Simulation summary

TiPd4Ni3Ge4(001) slab (P-42m), 12.8-Å-thick slab by DFT-r2SCAN (remark: doubtful) => specific surface energy 0.88 J m⁻²
ordered MgAl1.5Ga0.5O4 (Cm), neutral V_Al defect (4-fold site), 56-atom simulation cell by DFT-HSE06 => average outward relaxation of the first-neighbor shell around the defect 0.295 Å, largest host-atom relaxation distance 0.315 Å
BaZn2Al5(100) slab (Immm), 8.5-Å-thick slab by DFT-HSE06 => computed band-gap energy 0.00 eV
Zr2TiMoC4 (P-1), P_C defect (next to 2 Mo, 1 Ti and 3 Zr), 1/16 substitution by r²SCAN+SOC => electronic density of states near the Fermi level (within about 0.4 eV) 0.286 states/eV per atom
Ni2CuAl (Pmmm) by PET-OMat-S (machine-learned potential) (remark: without LO-TO splitting) => maximum zone-center phonon frequency (no LO-TO splitting) 331 cm⁻¹
Ir3ZnGa2 (P4/mmm) by DFT-PBEsol => elastic modulus C33 364.6 GPa, elastic modulus C44 106.2 GPa, VRH Poisson's ratio 0.317, aggregate compressional wave velocity VP 4.885 km s⁻¹, speed of sound (shear waves, polycrystal) 2.526 km s⁻¹, θD from elastic constants 352.9 K
Mn5Co (P-62m) by PET-OMat-S (machine-learned potential) => K0 194 GPa
PtPd6Ag2 (C2/m) by PET-MAD-S 1.6 (machine-learned potential) => wavenumber of the lowest-lying optical phonon at the Brillouin zone centre (negative if imaginary) 71.12 cm⁻¹
stannite Cu2ZnGeTe4, Si_Ge defect, 1/4 substitution by DFT-r2SCAN => computed HOMO-LUMO gap 0.000 eV
Co11Cu3 (P-6m2) by DFT-r2SCAN => electronic density of states near the Fermi level (within about 0.4 eV) 0.747 states/eV per atom, spin polarisation in the vicinity of the Fermi level -64.21 %, largest local magnetic moment (spin contribution) 1.892 μ_B
Co2AgCu (I4/mmm), neutral V_Co defect, 36-atom simulation cell by DFT-r2SCAN => electronic density of states near the Fermi level (within about 0.4 eV) 0.619 states/eV per atom, spin polarisation in the vicinity of the Fermi level -56.05 %, net spin magnetic moment per cell 31.4 μ_B, largest local magnetic moment (spin contribution) 2.026 μ_B
Ta4Rh5In(110) slab (P4/mmm), 6.1-Å-thick slab by DFT-PBEsol => electronic density of states near the Fermi level (within about 0.2 eV) 0.821 states/eV per atom
Zr3Rh2AuAl3(10-10) slab (P-62m), 6.3-Å-thick slab by PET-MAD-S 1.6 (machine-learned potential) => specific surface energy 2.12 J m⁻²
BaPd2Ag4 (I4/mmm), neutral V_Ag defect, 28 atoms per supercell, pure elements as reference by DFT-PBEsol => formation energy 0.49 eV
SrTaNO2 (Pmc21) by DFT-r2SCAN => E_form -2.71 eV per atom
Pb2CdSeTe2(010) slab (Imm2), 12.4-Å-thick slab by DFT-PBEsol => CBM depth below vacuum 4.20 eV